Computed values

HSE06 gives Al6AsIn2PSb6 (Cm, monoclinic) (-1.5% biaxial strain in the (001) plane) a lattice constant a of 14.74 angstrom, a b-axis lattice constant of 8.497 angstrom, a unit-cell parameter c of 8.674 angstrom, a mass density of 4.553 g cm⁻³, an average nearest-neighbor distance of 2.554 angstrom and a shortest Al–neighbor distance in the first coordination shell of 2.429 angstrom.
PBEsol gives Al3Cr4Ta (P4/mmm, tetragonal) a shear sound speed (polycrystalline) of 3.697 km s⁻¹ and a Debye temperature Θ_D from the average sound velocity of 507.9 K.
r²SCAN gives IrW3 (Pm-3n, cubic) a mass density of 19.78 g cm⁻³, an average nearest-neighbor distance of 2.573 angstrom, a lattice constant a of 4.998 angstrom and an avg. NN distance at the W site (14 neighbors) of 2.904 angstrom.
HSE06 predicts that Li2SeTeTl2 (P4mm, tetragonal) (on the lattice of K2Li2SeTe) has an average nearest-neighbor distance of 2.940 angstrom and an average Tl-site bond length (first coordination sphere) of 3.598 angstrom.
PET-OMat-S (machine-learned potential) predicts that MgN4Sn3 (Pm-3m, cubic) has a formation energy of 0.15 eV atom⁻¹.
evGW@r2SCAN predicts that Ga2In3N5 (C2/m, monoclinic) has a theoretical bandgap of 1.41 eV.
MACE-MPA-0 (machine-learned potential) predicts that SC16 GaAs (Pa-3) (-1% uniaxial strain along [110]) has a strain-induced change in total energy of 0.554 meV per atom and an applied uniaxial stress (σ > 0 for tension) of -0.799 GPa.
HSE06 gives CdSTe2Zn2 (C222, orthorhombic) (+1% biaxial strain in the (001) plane) a theoretical bandgap of 0.66 eV.